DFT results

| formula | case | method | remark | initial-state O 1s core-level shift (CLS) from the mean O binding energy in the defect-free film [eV] | O 1s binding energy shift without final-state effects, relative to the same atom in the absence of the defect [eV] |
|---|---|---|---|---|---|
| amorphous multicomponent oxide with In, Ga and Zn cations in a mole ratio of 5:1:6 | O atom (neighbours Ga at 1.94 Å (which has 5 O), In at 2.04 Å (6 O), In at 2.09 Å (5 O); 2.55 Å from the defect) at interstitial H (charge -1; as H on metal; nearest metals In at 1.8 Å, In at 1.9 Å, In at 2.8 Å, Ga at 3.1 Å and In at 3.5 Å) | r2SCAN meta-GGA | not checked against measurements; a learned potential made the glass; usually not the lowest form at this charge; includes a lasting rearrangement of the glass; without the cell's charged background, about 0.2 eV higher per unit of positive charge; with the core hole its sign may differ | -0.87 | -1.27 |
| amorphous In-Ga oxide (In:Ga = 1:2) | O atom (bonded to 1 In and 2 Ga; 3.05 Å from the defect) at an O vacancy (charge +2; the missing O was bonded to 3 In and 1 Ga; nearest metals In at 2.3 Å, In at 2.3 Å, Ga at 2.5 Å, In at 2.9 Å and Ga at 3.6 Å) | r2SCAN meta-GGA | not checked against measurements; a learned potential made the glass; includes a lasting rearrangement of the glass; without the cell's charged background, about 0.2 eV higher per unit of positive charge; with the core hole its sign may differ | -0.03 | 0.04 |